Calculated properties

According to PBEsol, P diffusion along the Σ3 (112)[1-10] symmetric tilt grain boundary in fcc Rh (remark: the same calculation in r2SCAN missed its lab check) has an energy of substitutional P above the most favourable P configuration there of 0.52 eV, an energy of the P_Rh–v_Rh pair above the most favourable P configuration there of 1.66 eV and an E(P interstitial or interstitialcy) − E(most stable P state there) of 0.00 eV.

At the harmonic transition-state theory on rev-vdW-DF2 level, CoH(PF3)4* dissociation to Co(PF3)4* and H* on the Co/Si-terminated CoSi(100) surface with 12.8 preadsorbed Si atoms per nm² (simulation cell of 1.56 nm² in the surface plane) (remark: this method missed its lab check on clean surfaces' barriers; no saddle was found on the path) shows a log₁₀ of the forward rate constant k_f (s⁻¹) at 200 °C of 8.9, a log₁₀ of the forward rate constant k_f (s⁻¹) at 300 °C of 9.8, a log₁₀ of the forward rate constant k_f (s⁻¹) at 400 °C of 10.4, a lg(k_rev/s⁻¹) at 300 °C, site-normalised, unit coverages of 2.5 and a log10 of the reaction probability per incident gas molecule at 300 °C of -2.0.

At the HSE06 level, the B-Bi pair (B_Si–Bi_Si) in Si (lowest formation energy configuration for each q) shows a P_min (q = 0), lowest principal value of the elastic dipole tensor P_ij (P > 0 for expansion) of -1.8 eV, an intermediate principal elastic dipole component, charge 0 (sign convention: positive = expansive) of -1.8 eV and a P_1 in the 0 charge state (elastic dipole principal values ordered P_1 ≥ P_2 ≥ P_3, positive for dilatation of the crystal) of 0.3 eV.

At the PBEsol + defect scattering theory level, O at a vacancy of Pt near Pt on Al's site in PtAl (space group P2_13, no. 198) (remark: not checked against measurements; only the initial slope, as a whole at.% may add far less) shows a Δρ_0/c in the dilute limit of 205 μΩ cm per at.%.

At the HSE06 level, O interstitial near the amorphous HfO2/amorphous In2O3 interface (2.9 Å into the amorphous In2O3 from interface 2, bonded to 1 Hf + 2 In at charge +1, bonded to 4 In at charge -2, Fermi level at the VBM of amorphous In2O3, against O2 molecules) (remark: one site in one model; the defect moves or rebonds away from this site; a charge may be bound only by the small cell; not checked against measurements) shows a formation energy for a defect charge of +1 of -0.47 eV.

According to HISS + transition-state theory with a kT/h prefactor, a Si dangling bond (backed by two Si and one Ge, a model of the Pb1 centre) near the interface of SiO2 layer on Si0.5Ge0.5(001) strained to match silicon in-plane (1.0 Å into the Si0.5Ge0.5 from interface 1, total charge 0, reaction: Si• + H2O → Si-OH + H) (remark: one path at one site in one model; the bonds that change differ from those named; the released atom ends up bonded, not free; an end point may not be fully relaxed; not checked against measurements) has a log10(k_forward [s⁻¹]), ZPE included, at 125 °C of -8.2 and a log10(k_forward [s⁻¹]), ZPE included, at 400 °C of 0.6.

At the r2SCAN with semicore states level, an O atom (bonded to 2 In and 2 Ga at 1.91 to 2.26 Å) in amorphous In-Ga-Zn oxide (In:Ga:Zn = 2:3:1) (defect-free, quenched sample 4) (remark: such values missed their lab check; a learned potential made the glass) shows a C_Q(¹⁷O) of 2.65 MHz.

According to transition-state theory on rev-vdW-DF2//r2SCAN+rVV10, the reaction MeOH → OMe* + H* (dissociative adsorption) on bare InP(110) (1.47 nm² cell) (remark: r2SCAN+rVV10 missed its lab check on barriers) has a decadic logarithm of the rate per available site in 1/s, from the gas phase over the barrier, at 1 Torr and 100 °C of -4.0, a decadic logarithm of the rate per available site in 1/s, from the gas phase over the barrier, at 1 Torr and 200 °C of -2.8, a decadic logarithm of the rate per available site in 1/s, from the gas phase over the barrier, at 1 Torr and 300 °C of -2.0, a decadic logarithm of the rate per available site in 1/s, from the gas phase over the barrier, at 1 Torr and 400 °C of -1.3, a log10 of the rate constant in s⁻¹ from the adsorbed state at 100 °C of -4.0 and a log10 of the rate constant in s⁻¹ from the adsorbed state at 200 °C of -0.5.

According to r2SCAN molecular dynamics, the recoil ejection of HfCl from the surface of rearranged form of bare monoclinic HfO2(001), then modified (O replaced by 2 Cl: 0.9 per nm²) (kick along the outward normal to the group HfCl as a whole, which has 4 Hf-O bonds to the surface and whose Hf lies 1.77 Å below the highest atom, 1.06 nm² cell at 0 K, one trajectory after a recoil of 20.65 eV, the departing fragment being the kicked atoms with any ligands that hung on them, less any that have broken away) (remark: may be off, as the trajectory didn't conserve energy well) has a maximum decelerating force on the outgoing fragment of 6.10 eV/Å and a Δz at F_max for the departing fragment of 1.48 Å.

According to PBEsol ΔSCF on r2SCAN geometries, the In-Sb pair (In_Ge–Sb_Ge) in Ge (at the measured lattice, charge 0, atom: Ge with 3 Ge at 2.42 to 2.43 Å and 1 In at 2.54 Å, 2.5 Å from the defect) (remark: such values missed their lab check; one k-point can split like atoms by about 0.3 eV) has a Ge 2p binding energy shift with respect to the pristine bulk of -0.33 eV.

At the r2SCAN+rVV10 level, GeH4* on rutile TiO2(110) chlorinated with 2.6 on-top and 2.6 bridging Cl per nm² (adsorbed as the whole molecule, 0.87 per square nanometre) (remark: at best metastable, as a reacted form is lower in r2SCAN+rVV10) shows a surface preparation energy (distortion to the adsorption geometry) of 0.04 eV, an adsorbate strain energy (distortion/interaction analysis) of 0.02 eV, an E_int between the deformed adsorbate and surface of -0.63 eV, a non-local dispersion part of the adsorption energy of -0.27 eV, an adsorption-induced change in zero-point energy of 0.05 eV and a largest harmonic wavenumber of the adsorbed species of 2212 1/cm.

At the rev-vdW-DF2 level, the splitting of surface-bound HCOOH into surface-bound HCOO and H on the ruthenium (10-15) surface already carrying 1.8 cyclopentadienyl ligands per square nanometer (simulation cell of 1.69 nm² in the surface plane) shows an oxygen-hydrogen distance in the activated complex (bond being broken) of 1.33 Å, an absolute value of the transition-state imaginary frequency, frozen slab of 1005 1/cm, a net adsorbate charge at the transition state from Bader analysis of -0.38 e and a ZPE correction to E_a,fwd of -0.18 eV.

According to rev-vdW-DF2, parallel CdI2-type ZnCl2-on-PtS2 bilayer in AbC BcA registry (bottom-up stacking notation, uppercase anions, strained into a commensurate 1×1 cell) (remark: not checked against measurements) has a valence band edge referenced to the upper vacuum level of -6.396 eV and a CBM energy referenced to the top-surface vacuum level of -4.659 eV.

According to r2SCAN+rVV10, a C atom (in C5H5FeO3; bonded to H, 2 C and Fe; one of 3 alike) of the adsorbed product of the step O-Fe(C5H5)* + O3 → O-Fe(C5H5O3)* (earlier: FeCp2 binds at O-H and loses Cp as CpH) on α-cristobalite SiO2(101) with 4.9 single silanols per nm² (coverage 0.61 per nm²) (remark: the product may have lower forms) has a bond distance R(C–H) of 1.08 Å, a shortest C-C bond distance of 1.42 Å, a length of the longest carbon–carbon bond of 1.51 Å, a bond distance R(C–Fe) of 2.04 Å and a height along the surface normal, measured from the adsorbate-free slab's topmost heavy atom of 2.0 Å.

At the PBEsol level, interstitial N at the coincidence interface of tetragonal MoSi2(110) with β-Si3N4(0001) (one solute atom per 0.53 nm², matched at 3:1 surface cells, rotated by 29.9°, Si3N4 strained by 3.1% and 2.8%) (remark: not checked against measurements; an idealized interface, with no sites tried inside the Si3N4) shows an interstitial segregation energy from bulk MoSi2 at the lowest-energy segregation site (negative if exothermic) of -3.92 eV.

At the LDA level, sphalerite-structure AlN:(Sr,Si) with 8.33 at.% Sr and 8.33 at.% Si relative to all cations (unstressed, disorder represented by a single Al40Sr4Si4N48 quasirandom cell) (remark: not checked against measurements) shows a ΔE vs. wurtzite (B4) of 25.8 meV per formula unit.

According to rev-vdW-DF2, the reaction Mo(CH2CHCH2)Cp(CO)2* → MoCp(CO)2* + CH2CHCH2* on Mo(321) precovered with 1.8 (Cp) per nm² (simulation cell of 1.67 nm² in the surface plane) (remark: this method missed its lab check on clean surfaces' barriers; an adsorbate's ring lies on the surface, and has nearly left its metal; it may split as it lands; the barrier may be far too high, as the path may not begin at the reactant's lowest pose; DFT didn't follow the whole path) has a barrier height from the adsorbed reactant to the transition state of 0.85 eV.

According to HSE06, the Hf-vacancy pair (Hf_Al–V_Al) in θ-Al2O3 (q = -1, S = 1/2, at the Al site with 4 O neighbors (avg. 1.77 Å) and the Al site with 6 O neighbors (avg. 1.93 Å), approximately Cs symmetry) has a N↑ − N↓ summed over all Al atoms of -0.01 electrons, a N↑ − N↓ summed over all Hf atoms of 0.00 electrons and a N↑ − N↓ summed over all O atoms of 1.01 electrons.

At the HISS level, Mo incorporated on the Al sublattice (Mo_Al) in AlN (spin-polarized, total moment 2 μB at charge state +1 and 1 μB at charge state 0) (remark: the spin is unsure; such values missed their lab check) shows a 0 K emission peak width (FWHM) for capture of a CBM electron by the +1 charge state of 0.50 eV and a PL FWHM (0 K, hole capture, initial charge 0) of 0.51 eV.

According to HSE06 on r2SCAN geometries, an O atom (bonded to 3 Ga; 2.66 Å from the defect) at interstitial H (charge -1; as H on metal; nearest metals Ga at 1.6 Å, Ga at 2.3 Å, Ga at 2.4 Å, Ga at 2.9 Å and In at 3.2 Å) in amorphous ternary oxide containing indium and gallium in a mole ratio of 1 to 5 (remark: such values missed their lab check; a learned potential made the glass; usually not the lowest form at this charge) has a C_Q(¹⁷O) of 7.40 MHz.

At the r2SCAN+rVV10 level, the band of the O-H stretch of OH bonded to Ga and Zn (one mode per cell) at the reacting site after the step O-H* + O-AlCl2* → (O)2AlCl* + HCl (earlier: AlCl3 monomer binds at O-H and loses Cl as HCl) on amorphous InGaZnO4 slab bearing 6.9 OH per square nanometer of surface (lateral cell size 1.2 nm²) (remark: one small patch, and a learned potential made the glass; other bonds also changed, which the equation doesn't show; the product may have lower forms) shows an average interatomic distance in the bonds that stretch of 0.962 Å and a Cartesian interatomic force constant along the bond of 49.7 eV/Å².

At the r2SCAN with semicore states level, an O atom (bonded to 3 Ga and 1 Zn at 1.89 to 2.19 Å) in amorphous oxide with a metal composition of In:Ga:Zn = 1:4:1 (defect-free quenched configuration #3) (remark: such values missed their lab check; a learned potential made the glass) shows a C_Q(¹⁷O) of 2.64 MHz.

According to r2SCAN, an added argon atom in amorphous TiSi (single-cell result, most stable binding site, local environment Ti 2.63, 3.04, 3.14, 3.18, 3.26 Å) (remark: a most stable site has a host atom moved to another place, and a lower one may have been missed; a learned potential made the glass) has an ω_min of the three Ar vibrational modes in the frozen-host approximation of 158 1/cm, a frozen-host Ar vibrational frequency ν_2 (second of three in ascending order) of 199 1/cm and a wavenumber of the highest of three localised argon modes in a rigid host of 220 1/cm.

According to PBEsol on HSE06 geometries, the C-Sn pair (C_O–Sn_In) in bixbyite In2O3 (space group Ia-3, no. 206) (charge 0, spin 1/2, on the In site with 6 O at a mean 2.18 Å, about C1 symmetry, nucleus: Sn with 5 O at 2.09 to 2.16 Å and 1 C at 2.12 Å, part of the defect, 2.12 Å from the atom with the most spin) has a net unpaired spin inside the atomic Voronoi polyhedron of 0.000 electrons.

According to LDA, a bilayer of WSiGeN4 (N-Ge-N-W-N-Si-N from the bottom) on WSiGeN4 (N-Si-N-W-N-Ge-N from the bottom) sliding from AbBcBbA BcCaCcB to AbBcBbA CaAbAaC stacking (atomic planes listed from the bottom, A/B/C for anions and a/b/c for cations) (remark: the same calculation in r2SCAN+rVV10 missed its lab check) has a shear soliton width (Frenkel-Kontorova model) of 7.22 nm.

According to r2SCAN ΔSCF on r2SCAN+rVV10 geometries, an O atom (bonded to H and C, and to Zn of the surface; donating an H bond to O) of intact adsorbed HCOOH on hydroxylated wurtzite ZnO(0001) (5.6 bridging OH/nm²) (adsorbed at a surface density of 0.92 × 10¹⁴ per cm²) (remark: the slab has an unscreened polarization field; at best metastable, as a reacted form is lower; a bond of the surface opens) has a ΔBE_final(O 1s) vs. substrate peak of 1.28 eV.

According to a mean-field microkinetic model on optB88-vdW//rev-vdW-DF2 (worse than guessing on published processes), Ni deposition on an Ni(111) substrate by thermal ALD with sequential exposures to NiCl2 and then Si2H6 (doses: 10 Pa for 2 s then 100 Pa for 10 s, with 5 s purges) (remark: this model missed its lab check; growth may be false or begin too cold, as the functionals may put it too far downhill; some by-products' volatility is assumed) has a bottom of the ALD process temperature window, scan of 50–400 °C of 175 °C and an atomic layer deposition window, upper temperature (scanned 50–400 °C) of 400 °C.

According to r2SCAN with semicore states, an In atom (bonded to 6 O at 2.10 to 2.24 Å) in amorphous In-Ga-Zn oxide (In:Ga:Zn = 2:1:2) (defect-free, quenched sample 5) (remark: such values missed their lab check, which had only other elements; a learned potential made the glass) has a ¹¹⁵In NQCC (C_Q) of 149 MHz.

According to harmonic transition-state theory on optB88-vdW//rev-vdW-DF2, the dissociation step Mo(NH2)(PF3)(ad) → Mo(PF3)(ad) + NH2(ad) on β-Mo2N(001) with mixed Mo/N termination (remark: the same calculation in rev-vdW-DF2 missed its lab check on barriers; only an estimate, as no saddle converged) has a log₁₀ of the forward rate constant k_f (s⁻¹) at 200 °C of 7.2, a log₁₀ of the forward rate constant k_f (s⁻¹) at 300 °C of 8.3 and a log₁₀ of the forward rate constant k_f (s⁻¹) at 400 °C of 9.0.

According to HSE06 on r2SCAN geometries, an O atom (neighbours Zn at 2.00 Å (which has 3 O), Zn at 2.10 Å (4 O), In at 2.12 Å (3 O), In at 2.21 Å (6 O); 2.72 Å from the defect) at an O vacancy holding one H (charge 0; as H on metal; the missing O was bonded to 2 In and 2 Zn; nearest metals In at 1.9 Å, Zn at 2.2 Å, In at 2.3 Å, Zn at 2.3 Å and In at 3.3 Å) in amorphous In-Ga-Zn oxide (In:Ga:Zn = 4:2:3) (remark: a learned potential made the glass; this form is never the stable one in HSE06) has a s-channel spin population in the atom's projector augmented-wave sphere of 0.004 electrons and an α minus β p-electron population in the atom's PAW sphere of 0.038 electrons.

At the r2SCAN with a full core hole level, an O atom (of a hydroxyl; neighbours Zn at 2.06 Å (which has 4 O), Zn at 2.07 Å (4 O), Zn at 2.09 Å (4 O); H at 0.970 Å; 0.97 Å from the defect) at interstitial H (charge +1; as a hydroxyl; nearest metals Zn at 2.4 Å, Zn at 2.5 Å, Zn at 2.5 Å, Zn at 2.6 Å and Zn at 2.7 Å) in amorphous ternary oxide containing indium and zinc in a mole ratio of 1 to 5 (smeared by 1 eV, energy axis anchored to the peak position measured for ZnO) (remark: not checked against measurements; a learned potential made the glass; includes a lasting rearrangement of the glass) shows a maximum cross-section σ_max of the 1st of 2 O K-edge absorption peaks of 1.40 Mb and a cross section at the 2nd of 2 maxima in the O K-edge NEXAFS of 0.54 Mb.

According to r2SCAN+rVV10 on rescaled r2SCAN geometries, an interstitial I atom (I_i) in TaN (space group P-62m, no. 189) (energetically most favorable site, I supplied by HI precursor, H2 given off) (remark: not checked against measurements; the small cell strains the interstitial, raising its energy) has a solution energy E_sol excluding zero-point energy of 12.72 eV and an energy of solution corrected for zero-point vibrations using r2SCAN frequencies of 12.75 eV.